Calculated properties

According to PET-OMat-S (machine-learned potential), C4VMo7 (P3m1, #156) has an aggregate shear-wave velocity VS of 3.932 km s⁻¹ and a ΘD (elastic) of 563.1 K.